Computed values

crystal  symmetry  system  method  result
Ru  P63/mmc  Cl-Cl pair (Cl off-centre on a vacant Ru site), 96-site supercell, 2.81 Å apart, on lattice sites 2.65 Å apart, sharing no host neighbours, each Cl beside 4 Ru  r2SCAN  relaxation volume difference ΔΩ_rel (pair minus sum of isolated defects) -0.1 Å3; largest displacement among the host lattice atoms 0.11 Å; net Bader charge of chlorine -0.48 e; nearest Cl–Ru separation 2.32 Å; off-centre shift of chlorine relative to its lattice site 0.61 Å
cobalt (Co)  Fm-3m  interstitial-interstitial H–O complex, supercell: 108 sites, separation: 5.00 Å, shared host neighbors: none, Co neighbors: 6 for H, 6 for O  r2SCAN  relaxation volume difference ΔΩ_rel (pair minus sum of isolated defects) 0.0 Å3; largest displacement among the host lattice atoms 0.17 Å; net Bader charge of hydrogen -0.33 e; nearest H–Co separation 1.79 Å; net Bader charge of oxygen -1.16 e; nearest O–Co separation 1.92 Å
copper dialuminide (CuAl₂)  I4/mcm  pair of substitutional ruthenium (replacing copper) and interstitial nitrogen atoms, θ-type cell of 96 sites, r = 3.84 Å, 1 common host neighbour, 4 Al around N  r2SCAN  relaxation volume difference ΔΩ_rel (pair minus sum of isolated defects) -0.1 Å3; largest displacement among the host lattice atoms 0.16 Å; net Bader charge of ruthenium -3.91 e; nearest Ru–Al separation 2.50 Å; off-centre shift of ruthenium relative to its lattice site 0.02 Å; net Bader charge of nitrogen -2.41 e
molybdenum (Mo)  Im-3m  complex of substitutional Ru_Mo with off-centre F_Mo, 108-site supercell, pair separation 2.66 Å, lattice-site separation 2.73 Å, 1 common host neighbor, F coordinated by 4 Mo  r2SCAN  relaxation volume difference ΔΩ_rel (pair minus sum of isolated defects) 0.4 Å3; largest displacement among the host lattice atoms 0.09 Å; net Bader charge of ruthenium -0.74 e; nearest Ru–Mo separation 2.56 Å; off-centre shift of ruthenium relative to its lattice site 0.20 Å; net Bader charge of fluorine -0.78 e